Simulation summary

NSe (space group C2/c), at 2 GPa / HSE06+D3(BJ) / calculated band gap: 2.73 eV
GaCd₂LiS₄ (space group I4̄2m), in the LiZn₂GaS₄ lattice / AM05 / calculated band gap: 2.40 eV
CaCd2ZnSe4 (space group R3m), at 2 GPa / DSH+SOC / calculated band gap: 2.26 eV
KHS (space group P2₁/m), (001) plane strained biaxially by +1.2% / Hartree-Fock / calculated band gap: 10.79 eV